Calculated properties

| crystal | system | functional | remark | result |
|---|---|---|---|---|
| the aqueous conversion of [Ce(SO4)2(H2O)5] (capped square antiprismatic, singlet, ligand bound by 4 sulfuryl O) to [Ce(SO4)2(H2O)6] (capped square antiprismatic, singlet, ligand bound by 3 sulfuryl O) | balanced by liquid water; ligand, in any protonation state: sulfate | ωB97M-V/SMD//B3LYP-D4 with 12 explicit outer waters and a learned potential's vibrations | not checked against measurements; unsure by about 10 kJ/mol | standard Gibbs energy change at 25 °C 24.0 kJ/mol |
| (213̄4) twin boundary in hcp Re | - | RPBE | not checked against measurements | work of separation 5.08 J/m² |
| hydroxylated (11̄02) surface of α-Al₂O₃ at OH coverages of 4.1 nm⁻² (terminal) and 4.1 nm⁻² (bridging) | band of the Al-O stretch of OH bonded to Al (mixed with the motion of the slab's own bonds; 5 modes per cell), computational cell 1.2 nm² in area | DFT (PBEsol) | not checked against measurements; rough, from few k-points | infrared intensity (per cell, summed over both in-plane directions) 720 km/mol |
| reaction chain-C6* → CCCCC* + C* on Al/Co-terminated CoAl(110) | chain-C6: a chain of bare carbon atoms | RPBE//rev-vdW-DF2 | - | activation barrier from the adsorbed reactant 1.78 eV |
| a-InGaZnO (In:Ga:Zn = 2:3:1) | O atom (bonded to 2 Ga and 1 Zn; 2.48 Å from the defect) at an O vacancy holding one H (charge -1; as H on metal; the missing O was bonded to 1 In and 2 Ga; nearest metals Ga at 1.8 Å, Ga at 1.8 Å, In at 2.1 Å, Ga at 3.6 Å and Ga at 3.6 Å) | LAK on r2SCAN geometries | such values missed their lab check; a learned potential made the glass; it may ionize in a larger cell; metals trap two of the electrons, and in HSE06 such forms are almost never as stable as charge +1; the sign means little, as η is near 1 | quadrupole coupling C_Q of ¹⁷O 4.73 MHz |
| gaseous SnHI3⁺ | doublet, cation of: hydridotriiodotin | ωB97X-D3(BJ) | - | largest I-Sn-I angle 113 degrees |
| the reaction Ir(CH2CHCH2)(CH2CHCH)* → Ir(CH2CHCH2)* + CH2CHCH* on Al/Ir-terminated IrAl(110) | - | optB88-vdW//rev-vdW-DF2 | the same calculation in rev-vdW-DF2 missed its lab check | activation barrier from the adsorbed reactant 1.17 eV |
| transition state for gas-phase oxidative addition of CH₄ to RhCl(PF₃)₂ to give RhH(CH₃)Cl(PF₃)₂ | on the singlet potential energy surface | ωB97X-D3(BJ) | - | C-H distance (breaking bond) 1.61 Å; C-H Mayer bond order (breaking bond) 0.26; Rh-C distance (forming bond) 2.11 Å; Rh-C Mayer bond order (forming bond) 0.80; Rh-H distance (forming bond) 1.54 Å; Rh-H Mayer bond order (forming bond) 0.73 |